Simulation summary

At the r²SCAN+rVV10, against HSE06's band edges level, P replacing S in YAcS<sub>3</sub> (space group Pnma) shows a donor level below the CBM of 2.01 eV, an acceptor charge transition level referenced to the VBM of 1.47 eV and a deepest defect energy level (above the VBM or below the CBM, whichever is closer) of 1.47 eV.
At the r²SCAN+rVV10, against HSE06's band edges level, Sb replacing Te in MgBeTe<sub>2</sub> (space group I-42d) shows a donor level below the CBM of 2.58 eV, a dopant acceptor ionisation energy (E<sub>a</sub> − E<sub>v</sub>) of 0.98 eV and a deepest defect energy level (above the VBM or below the CBM, whichever is closer) of 0.98 eV.